Calculated properties

We ran r2SCAN+rVV10 on monoclinic InPaBr6 (C2/m, monoclinic) and found that its 4p orbital population per Br atom (occupied states) is 5.2 and its occupied Br 4p band center relative to the valence band maximum is -2.17 eV.
When tetragonal ScIrCuSi2 (I-4m2, tetragonal) is calculated with r²SCAN, the 3p orbital population per Si atom (occupied states) is 3.1 and the normalized first moment of the occupied Si 3p projected density of states about E_F is -4.31 eV.
We ran r²SCAN on monoclinic La8YMg2 (C2/m, monoclinic) and found that its 5d orbital population per La atom (occupied states) is 2.4, its normalized first moment of the occupied La 5d projected density of states about E_F is -0.93 eV, its 4f orbital population per La atom (occupied states) is 0.1, its normalized first moment of the occupied La 4f projected density of states about E_F is -0.57 eV, its 4d orbital population per Y atom (occupied states) is 1.7 and its normalized first moment of the occupied Y 4d projected density of states about E_F is -0.85 eV.
When monoclinic Ba2NpO2(PO4)2 (C2/m, monoclinic) is calculated with r2SCAN+U, the 5p orbital population per Ba atom (occupied states) is 6.0, the occupied Ba 5p band center relative to the valence band maximum is -10.18 eV, the 6d orbital population per Np atom (occupied states) is 1.7, the occupied Np 6d band center relative to the valence band maximum is -3.61 eV, the 5f orbital population per Np atom (occupied states) is 3.7 and the occupied Np 5f band center relative to the valence band maximum is -1.43 eV.
We ran r²SCAN on tetragonal Sr2Cu4Ga3Ge (P-4m2, tetragonal) and found that its 3d orbital population per Cu atom (occupied states) is 9.7, its normalized first moment of the occupied Cu 3d projected density of states about E_F is -3.28 eV, its 4s orbital population per Ga atom (occupied states) is 1.5, its normalized first moment of the occupied Ga 4s projected density of states about E_F is -6.22 eV, its 4p orbital population per Ga atom (occupied states) is 2.7 and its normalized first moment of the occupied Ga 4p projected density of states about E_F is -2.40 eV.
We ran r²SCAN on SrLaS2F (P4/nmm) and found that its 5d orbital population per La atom (occupied states) is 1.7, its occupied La 5d band center relative to the valence band maximum is -2.53 eV, its 4f orbital population per La atom (occupied states) is 0.2, its occupied La 4f band center relative to the valence band maximum is -1.27 eV, its 3p orbital population per S atom (occupied states) is 4.8 and its occupied S 3p band center relative to the valence band maximum is -1.44 eV.
We ran r²SCAN on SrBi2TiO6 (R3) and found that its 6s orbital population per Bi atom (occupied states) is 1.7, its occupied Bi 6s band center relative to the valence band maximum is -8.43 eV, its 6p orbital population per Bi atom (occupied states) is 1.4, its occupied Bi 6p band center relative to the valence band maximum is -3.68 eV, its 3d orbital population per Ti atom (occupied states) is 2.0 and its occupied Ti 3d band center relative to the valence band maximum is -3.04 eV.
We ran r²SCAN on rhombohedral LaAu2Al (R-3m, rhombohedral) and found that its 5d orbital population per La atom (occupied states) is 2.0, its normalized first moment of the occupied La 5d projected density of states about E_F is -2.51 eV, its 4f orbital population per La atom (occupied states) is 0.2, its normalized first moment of the occupied La 4f projected density of states about E_F is -2.06 eV, its 5d orbital population per Au atom (occupied states) is 9.6 and its normalized first moment of the occupied Au 5d projected density of states about E_F is -5.16 eV.